Simulation summary

When NaCl3 (R-3m) is calculated with HSE06, the theoretical minimum vertical gap between the valence and conduction bands is 3.70 eV. When CuS2Br6 (P-1) is calculated with r²SCAN+rVV10, the magnetization M is 0.00 μB/atom. When ZnSiO6H6 (R3) is calculated with r2SCAN, the magnetization M is 0.00 μB/atom. When Hg-1201 (Ba2CuHgO4) (P4/mmm) is calculated with r2SCAN, the mass per unit volume is 6.88 g/cm3, the E_compound − E_competing phases is -6 meV/atom and the cohesive energy is 4.30 eV/atom.